Computed values

DFT (r2SCAN) run on RbSmS2 [R-3m] finished: shear modulus μ = 27 GPa, Young's modulus = 68 GPa
r2SCAN+rVV10 run on LiSb2Te4 [R-3m] finished: shear modulus μ = 17 GPa, Young's modulus = 42 GPa
DFT (r2SCAN) run on La3BiO6 [R-3] finished: shear modulus μ = 41 GPa, Young's modulus = 110 GPa
r2SCAN+U run on CrVMoO7 [P-1] finished: shear modulus μ = 30 GPa, Young's modulus = 82 GPa
DFT (r2SCAN) run on FeNi15Zn4 [P4/mmm] finished: shear modulus μ = 82 GPa, Young's modulus = 217 GPa
DFT (r2SCAN) run on Ca2SiSe4 [Pnma] finished: shear modulus μ = 17 GPa, Young's modulus = 44 GPa
DFT (r2SCAN) run on Sc6C2O3 [C2/m] finished: shear modulus μ = 109 GPa, Young's modulus = 263 GPa
DFT (r2SCAN) run on Na2HfTe3 [C2/m] finished: shear modulus μ = 19 GPa, Young's modulus = 47 GPa
DFT (r2SCAN) run on Sc3N2S [P6_3/mmc] finished: shear modulus μ = 124 GPa, Young's modulus = 298 GPa
DFT (r2SCAN) run on Fe3AlSi2 [P4/mmm] finished: shear modulus μ = 154 GPa, Young's modulus = 383 GPa
r2SCAN+rVV10 run on Na3Sn4S8 [P2/m] finished: shear modulus μ = 22 GPa, Young's modulus = 56 GPa
DFT (r2SCAN) run on Hf2Zr2N3 [C2/m] finished: shear modulus μ = 118 GPa, Young's modulus = 300 GPa
DFT (r2SCAN) run on Sr3Tm2Ge3O12 [Ia-3d] finished: shear modulus μ = 61 GPa, Young's modulus = 157 GPa
r2SCAN+rVV10 run on LaMg2Bi2 [P-3m1] finished: shear modulus μ = 21 GPa, Young's modulus = 55 GPa
r2SCAN+rVV10 run on Ta2NbTe6 [C2/m] finished: shear modulus μ = 26 GPa, Young's modulus = 65 GPa
r2SCAN+rVV10 run on ullmannite-type NiSbSe finished: shear modulus μ = 56 GPa, Young's modulus = 142 GPa
r2SCAN+rVV10 run on Zr2Se2S [R-3m] finished: shear modulus μ = 28 GPa, Young's modulus = 71 GPa
DFT (r2SCAN) run on TlCuHfS3 [Cmcm] finished: shear modulus μ = 28 GPa, Young's modulus = 71 GPa
DFT (r2SCAN) run on K3InSb2 [Ibam] finished: shear modulus μ = 7 GPa, Young's modulus = 19 GPa
r2SCAN+U run on orthorhombic Ni3(AsO4)2 finished: shear modulus μ = 76 GPa, Young's modulus = 196 GPa
r2SCAN+U run on BaTi(PO4)2 [C2/m] finished: shear modulus μ = 46 GPa, Young's modulus = 112 GPa
DFT (r2SCAN) run on Fe2NiB [I-4] finished: shear modulus μ = 96 GPa, Young's modulus = 251 GPa
DFT (r2SCAN) run on Cd4GeSe6 [Cc] finished: shear modulus μ = 17 GPa, Young's modulus = 44 GPa
DFT (r2SCAN) run on Ti8C5 [R-3m] finished: shear modulus μ = 123 GPa, Young's modulus = 300 GPa